[optB86b-vdW] bilayer of α-In2Se3-type Ga2S3 (fourfold side up) on α-In2Se3-type Ga2S3 (fourfold side down) midway between AbBcA BcAaB and AbBcA CaBbC stacking, site order: bottom to top, uppercase = anion (remark: not checked against measurements; sensitive to the choice of valence shells): energy relative to AbBcA BcAaB stacking = 20.05 meV per unit cell, spacing of the atomic planes bounding the van der Waals gap = 3.190 Å
[rev-vdW-DF2] bilayer of α-In2Se3-type In2S3 (fourfold side up) on α-In2Se3-type In2S3 (fourfold side down) in AbBcA AbCcA stacking, site order: bottom to top, uppercase = anion (remark: not checked against measurements; sensitive to the choice of valence shells): energy relative to AbBcA BcAaB stacking = 101.05 meV per unit cell, spacing of the atomic planes bounding the van der Waals gap = 3.694 Å